{"formula": "(2×1)-O on Mo(110), 0.5 ML, threefold hollow adsorption", "case": "band of the skeletal bend at N bonded to two C and two Mo (mixed with the antisymmetric Mo-N stretch of N bonded to two C and two Mo; the lower in wavenumber of 2 such; one mode per cell) at the reacting site after the step SiMe3(NMe2) → SiMe3* + NMe2*, 1.1 nm² surface cell", "xc": "rev-vdW-DF2", "remark": "not checked against measurements; the product may have lower forms", "infrared intensity (per cell, field normal to the surface) [km/mol]": 0.0}
{"formula": "the aqueous cleavage of the Si-N bond of Si(OSiH3)(NH2)2-NHSiH3 (a cluster model of silicon oxynitride) by water (helped by NH3)", "case": "3 further explicit waters, etchant at 1 mol/L, associative path", "xc": "ωB97M-V/C-PCM//B3LYP-D4", "remark": "this method missed its lab check; probably overstates the barrier, as another protonated group would leave first; ωB97M-V's Si-N barriers are far below those from measured etch rates", "Gibbs energy barrier at 25 °C (largest rise from the reactants or any minimum reached first) [kJ/mol]": 60.3, "log10 of the Eyring rate per bond in s⁻¹ (25 °C, 1 mol/L of etchant)": 2.2}
{"formula": "IrCl(CO)₃ adsorbed on an IrSi(011) slab (axes b < a < c), Si-terminated and precovered with 19.1 Ir per nm²", "case": "supercell area of 1.57 nm²", "xc": "rev-vdW-DF2", "remark": "an adsorbed state may be short-lived; it may split as it lands", "shortest bond from adsorbate Ir to surface Ir [Å]": 2.71, "shortest bond from adsorbate C to surface Ir [Å]": 1.95, "shortest bond from adsorbate Cl to surface Ir [Å]": 2.30, "longest Ir-C bond length within the adsorbate [Å]": 2.08, "longest C-O bond length within the adsorbate [Å]": 1.19, "Ir-Cl bond length within the adsorbate [Å]": 2.51}
{"formula": "amorphous SiO2 with 2.1 OSiMe3 and 2.1 OH per nm²", "case": "C atom (in C2H4O; bonded to 3 H and C) of reacted MeCHO (turned into C3H7O (with CH3 from the slab, on Si)), coverage 0.69 per nm²", "xc": "HSE06 ΔSCF on r²SCAN+rVV10 geometries", "remark": "its lab check passed, but had no case like this; one small patch, and a learned potential made the glass; the surface is metastable, as it has a lower form; other products may be lower", "core-level C 1s binding energy (from the vacuum level of the adsorbate-free surface, calibrated to one measured line) [eV]": 289.78}
{"formula": "3C-silicon carbide", "sg": "F4̄3m, cubic", "case": "Co_Si, 3C polytype, charge 0, spin 1/2, about Cs symmetry, nucleus: Si with 4 C at 1.88 to 1.90 Å, 3.08 Å from the atom with the most spin, mean of 2 alike, the lower in isotropic coupling's size of 2 such", "xc": "r²SCAN on HSE06 geometries", "remark": "the isotropic part lacks core polarization", "isotropic ²⁹Si hyperfine coupling a [MHz]": -5.86, "axial ²⁹Si hyperfine coupling b (A∥ = a + 2b) [MHz]": -0.48}
{"formula": "bare Si₀.₅Ge₀.₅(100) in the p(2×2) buckled-dimer reconstruction", "case": "N atom (in FN; bonded to F, and to Si and Ge of the surface) of reacted NF3 (split into FN (on Ge and Si), F (on Si) and F (on Ge)), adsorption density 0.82 nm⁻²", "xc": "r²SCAN on r²SCAN+rVV10 geometries", "remark": "one random arrangement of the alloy; other products may be lower", "Bader charge of N (ground state) [e]": -0.96}
{"formula": "β-phase Si₃N₄ (0001) surface functionalized with NH₂ at 6.0 groups/nm² and NH at 6.0 groups/nm²", "case": "etch step (*N)SnF3 + HCl(g) → *NH + SnClF3(g) (HCl breaking the last Sn-N back bond; once the site has reacted with 2 HF; Sn in place of the reacting Si atom; the site also has a dative bond to *NH; the site also has a dative bond to *NH2), cell area 1.50 nm²", "xc": "r²SCAN+rVV10", "remark": "this method missed its lab check on barriers; a higher saddle may lie on the way; a proton is already shared or passed in the adsorbed state; the saddle covers only a later part of the step", "activation barrier (from the adsorbed state) [eV]": 1.26}
{"formula": "adsorbed zinc cluster of 3 atoms on clean ZrN(100)", "case": "most stable structure located, not reacted with the substrate", "xc": "r²SCAN+rVV10", "remark": "this method missed its lab check", "binding energy per atom against isolated adatoms (positive if bound) [eV]": 0.19, "energy per atom relative to the bulk metal [eV]": 0.56, "binding energy per atom against free atoms (positive if bound) [eV]": 1.12}
{"formula": "freestanding ZrO₂ membrane with (101) faces and 6 cation layers, derived from the tetragonal P42/nmc polymorph", "case": "subsurface co-doped with 1 Al for Zr and 1 F for O per 45 Å² cell (second cation layer), clean, cell for indices 3.6 × 3.6 × 5.2 Å", "xc": "LDA on r²SCAN+rVV10 geometries", "remark": "not checked against measurements", "solution energy (taking up corundum and HF and giving off monoclinic ZrO2 and H2O) [eV per Al]": 0.102, "change on doping in the vacuum-level step (face near the dopants minus far face) [eV]": -0.04}
{"formula": "a-InGaZnO₄", "case": "reaction Ga-O + NH3 → Ga-NH2 + H-O of one molecule with one Ga-O bond, for one 1.91 Å Ga–O bond chosen for a low-energy transition state, attacked Ga bonded to 5 O, leaving O bonded to 2 Ga and 1 In at 104° and 105° to that bond", "xc": "PBE0-D3(BJ) on r²SCAN+rVV10 geometries", "remark": "barely checked against measurements; a learned potential made the glass; other bonds change too; probably about 0.2 eV too low, to judge by coupled cluster on molecules; the search is unsure in glasses with a metal", "transition-state energy (relative to the free gas and the empty glass) [eV]": 0.26}
{"formula": "near-interface V_Si in a SiO₂/Si₀.₅Ge₀.₅(001) stack (Si₀.₅Ge₀.₅ strained to Si)", "case": "distance to interface 1 = 0.6 Å, in a-SiO₂, nearest neighbors 1 × Ge, 2 × O, 1 × Si", "xc": "hybrid DFT (HSE06)", "remark": "one site in one model; its rebonding leaves an atom further out short of a bond", "net spin moment (charge state -1) [μB]": 1, "shortest distance across the vacancy, Si-Ge (charge state -1) [Å]": 2.43, "largest Hirshfeld spin of one atom, on Ge (charge state -1) [μB]": 0.48}
{"formula": "O vacancy with 2 added H atoms near the amorphous La₂O₃/amorphous HfO₂ interface", "case": "d_int = 0.5 Å (in a-HfO₂, from interface #1)", "xc": "TASK", "remark": "one site in one model; a metastable level in HSE06; the glass itself may hold the carrier; the passivant doesn't stay bonded at the defect; includes a wider rearrangement of the stack; its depth differs with its charge; the same calculation in HSE06 missed its lab check", "transition level above valence band of amorphous La2O3 (+3/+2) [eV]": 0.45}